Simulation summary

compound, space group, method, formation energy [eV/atom]
FrAg2CuTe2, C2/m, HSE, -0.47